First-principles data

Crystal, System, Method, Remark, Result
low-density non-crystalline InGaZnO4 (mass density 5.24 g/cm³), "In atom (neighbours O at 2.08, 2.16, 2.17 and 2.20 Å; nearest metal In at 2.93 Å; 2.22 Å from the defect) with the most spin in its sphere at an O vacancy (charge +1; the missing O was bonded to 1 In and 2 Zn; nearest metals Zn at 2.0 Å, In at 2.2 Å, Zn at 2.9 Å, Ga at 3.1 Å and Ga at 3.3 Å)", HSE06 on r²SCAN geometries, a learned potential made the glass; it may ionize in a larger cell; this form is never the stable one in HSE06, net s spin on the atom (in its PAW sphere) 0.141 electrons; net p spin on the atom (in its PAW sphere) 0.042 electrons; net d spin on the atom (in its PAW sphere) 0.007 electrons
amorphous oxide with a metal composition of In:Ga:Zn = 1:3:2, "O atom (neighbours Ga at 1.83 Å (which has 4 O), Ga at 1.94 Å (5 O), In at 2.17 Å (5 O); 3.33 Å from the defect) at an O vacancy (charge +1; the missing O was bonded to 2 In and 2 Zn; nearest metals In at 1.9 Å, In at 2.3 Å, Zn at 2.3 Å, Zn at 2.4 Å and Zn at 3.4 Å)", HSE06 on r²SCAN geometries, a learned potential made the glass; this form is never the stable one in HSE06, net s spin on the atom (in its PAW sphere) 0.005 electrons; net p spin on the atom (in its PAW sphere) 0.042 electrons
glassy Ga2O3, "O atom (neighbours Ga at 1.78 Å (which has 3 O), Ga at 1.92 Å (5 O), Ga at 1.94 Å (5 O); 3.02 Å from the defect) at an O vacancy holding one H (charge 0; as H on metal; the missing O was bonded to 3 Ga; nearest metals Ga at 1.1 Å, Ga at 1.8 Å, Ga at 3.0 Å, Ga at 3.5 Å and Ga at 3.7 Å)", HSE06 on r²SCAN geometries, a learned potential made the glass; this form is never the stable one in HSE06, net s spin on the atom (in its PAW sphere) 0.005 electrons; net p spin on the atom (in its PAW sphere) 0.064 electrons
amorphous oxide with a metal composition of In:Ga:Zn = 1:1:2, "Zn atom (neighbours O at 1.99, 2.03, 2.05 and 2.07 Å; H at 1.71 Å; nearest metal Zn at 2.91 Å; 1.71 Å from the defect) at interstitial H (charge 0; as H on metal; nearest metals Zn at 1.7 Å, Zn at 1.7 Å, Ga at 2.7 Å, Zn at 3.1 Å and In at 3.2 Å)", DFT (r2SCAN), a learned potential made the glass; the structure isn't a minimum in HSE06; this form is never the stable one in HSE06, net s spin on the atom (in its PAW sphere) -0.006 electrons; net p spin on the atom (in its PAW sphere) 0.003 electrons; net d spin on the atom (in its PAW sphere) 0.064 electrons
amorphous indium zinc oxide with an atomic In:Zn ratio of 1:3, "O atom (neighbours Zn at 1.92 Å (which has 4 O), Zn at 2.02 Å (4 O), Zn at 2.04 Å (4 O), In at 2.16 Å (5 O); 2.46 Å from the defect) at interstitial H (charge 0; as H on metal; nearest metals Zn at 1.8 Å, Zn at 1.8 Å, Zn at 2.4 Å, Zn at 3.0 Å and Zn at 3.1 Å)", HSE06 on r²SCAN geometries, a learned potential made the glass; the structure isn't a minimum in HSE06; this form is never the stable one in HSE06, net s spin on the atom (in its PAW sphere) 0.004 electrons; net p spin on the atom (in its PAW sphere) 0.094 electrons
amorphous gallium zinc oxide with an atomic Ga:Zn ratio of 2:1, "O atom (neighbours Ga at 1.89 Å (which has 4 O), Ga at 1.90 Å (3 O), Ga at 2.05 Å (6 O), Ga at 2.34 Å (5 O); 3.51 Å from the defect) at an O vacancy holding one H (charge 0; as H on metal; the missing O was bonded to 3 Ga; nearest metals Ga at 1.6 Å, Ga at 2.1 Å, Ga at 2.1 Å, Zn at 3.4 Å and Ga at 3.5 Å)", HSE06 on r²SCAN geometries, a learned potential made the glass; this form is never the stable one in HSE06, net s spin on the atom (in its PAW sphere) 0.005 electrons; net p spin on the atom (in its PAW sphere) 0.040 electrons
amorphous oxide with a metal composition of In:Ga:Zn = 5:1:6, "O atom (neighbours Zn at 1.94 Å (which has 4 O), In at 2.05 Å (3 O), In at 2.11 Å (5 O); 3.86 Å from the defect) at an O vacancy (charge +1; the missing O was bonded to 1 In and 3 Zn; nearest metals In at 2.0 Å, Zn at 2.4 Å, Zn at 2.5 Å, Zn at 2.7 Å and Zn at 3.7 Å)", LAK on r²SCAN geometries, a learned potential made the glass; this form is never the stable one in HSE06, net s spin on the atom (in its PAW sphere) 0.003 electrons; net p spin on the atom (in its PAW sphere) 0.049 electrons
amorphous oxide with a metal composition of In:Ga:Zn = 4:2:3, "O atom (neighbours Ga at 1.85 Å (which has 4 O), Zn at 1.99 Å (4 O), In at 2.20 Å (5 O), In at 2.54 Å (4 O); 3.18 Å from the defect) at an O vacancy (charge +1; the missing O was bonded to 2 In and 2 Zn; nearest metals In at 1.9 Å, Zn at 2.2 Å, In at 2.3 Å, Zn at 2.6 Å and In at 3.4 Å)", HSE06 on r²SCAN geometries, a learned potential made the glass; this form is never the stable one in HSE06, net s spin on the atom (in its PAW sphere) 0.011 electrons; net p spin on the atom (in its PAW sphere) 0.074 electrons
amorphous oxide with a metal composition of In:Ga:Zn = 3:1:1, "In atom (neighbours O at 2.02, 2.05, 2.09 and 2.14 Å; nearest metal In at 3.14 Å; 2.15 Å from the defect) at an O vacancy (charge +1; the missing O was bonded to 4 In; nearest metals In at 2.2 Å, In at 2.2 Å, In at 2.3 Å, In at 2.3 Å and Ga at 3.8 Å)", HSE06 on r²SCAN geometries, a learned potential made the glass; it may ionize in a larger cell; this form is never the stable one in HSE06, net s spin on the atom (in its PAW sphere) 0.004 electrons; net p spin on the atom (in its PAW sphere) 0.002 electrons; net d spin on the atom (in its PAW sphere) 0.003 electrons
amorphous indium gallium oxide with an atomic In:Ga ratio of 1:5, "In atom (neighbours O at 2.06, 2.12, 2.16, 2.17, 2.27 and 2.36 Å; nearest metal Ga at 3.06 Å; 4.3 Å from the defect) at an O vacancy holding one H (charge 0; as H on metal; the missing O was bonded to 1 In and 2 Ga; nearest metals Ga at 1.8 Å, In at 2.1 Å, Ga at 2.7 Å, Ga at 3.5 Å and Ga at 3.6 Å)", LAK on r²SCAN geometries, a learned potential made the glass; it may ionize in a larger cell; this form is never the stable one in HSE06, net s spin on the atom (in its PAW sphere) 0.005 electrons; net p spin on the atom (in its PAW sphere) 0.001 electrons; net d spin on the atom (in its PAW sphere) 0.000 electrons
amorphous indium zinc oxide with an atomic In:Zn ratio of 1:2, "In atom (neighbours O at 2.09, 2.09, 2.10, 2.15 and 2.33 Å; nearest metal Zn at 3.11 Å; 4.37 Å from the defect) at an O vacancy (charge +1; the missing O was bonded to 4 In; nearest metals In at 1.9 Å, In at 2.0 Å, In at 2.5 Å, Zn at 2.9 Å and In at 3.0 Å)", LAK on r²SCAN geometries, a learned potential made the glass; it may ionize in a larger cell; this form is never the stable one in HSE06, net s spin on the atom (in its PAW sphere) 0.001 electrons; net p spin on the atom (in its PAW sphere) 0.000 electrons; net d spin on the atom (in its PAW sphere) 0.000 electrons
amorphous In-Ga-Zn oxide (In:Ga:Zn = 2:3:1), "H atom (neighbours Zn at 1.76 Å (which has 5 O); nearest O at 2.26 and 2.46 Å) with the most spin in its sphere at interstitial H (charge 0; as H on metal; nearest metals Zn at 1.8 Å, Ga at 2.6 Å, Ga at 2.7 Å, Ga at 2.9 Å and Zn at 3.1 Å)", LAK on r²SCAN geometries, a learned potential made the glass; this form is never the stable one in HSE06, net s spin on the atom (in its PAW sphere) 0.271 electrons